DFT results

When the AuSb (110) surface [Fm-3m] (6.0-Å-thick slab) is calculated with LDA (remark: doubtful), the work function is 4.79 eV.